First-principles data

Within r2SCAN, iron on the palladium site in BaPdAgSn₂ (space group Cmme, No. 67) (1 of 6 replaced) is found to have a DOS within ~0.4 eV of E_F of 0.491 states/eV per atom, a spin polarization near the Fermi level of -2.94 %, a net μ_spin per cell of 2.828 Bohr magnetons and a largest on-site spin moment of 3.020 Bohr magnetons. The (100) surface of Sc5Fe (space group C2/m) (20.4 Å film) was studied in r2SCAN, where its surface energy σ equals 1.10 J m⁻². Cs₂PdTe₂(010) surface (space group Immm, No. 71) (film thickness 12.3 Å) was studied in HSE06, where its calculated band gap equals 0.68 eV. Within r2SCAN, cadmium on the gallium site in Zn₂GaNO₂ (space group Cmc2₁, No. 36) (1 of 6 replaced) is found to have a length of lattice vector a of 9.726 angstrom, a cell length b of 5.622 angstrom, a c of 5.243 angstrom, a doped-site bond distance d_avg, averaged over the 4 nearest neighbours of 2.163 angstrom and a ΔV/V (per-atom volumes) of 2.078 %. Within r2SCAN+D4, arsenic on the oxygen site in AgNCO (space group P2₁/m, No. 11) (1 of 8 replaced) is found to have a ΔE_sub of 1.78 eV. Sr₂CdO₃ (space group Immm, No. 71) was studied in MACE-MPA-0 (machine-learned potential), where its cell volume per atom equals 16.1 Å³ per atom. Within r2SCAN, ordered Ta₁.₅Nb₀.₅Ga (space group Amm2, No. 38) is found to have an E_form of -0.17 eV atom⁻¹. K₂VBr₆(001) surface (space group C2/m, No. 12) (film thickness 11.8 Å) was studied in TASK, where its largest on-site spin moment equals 1.280 Bohr magnetons.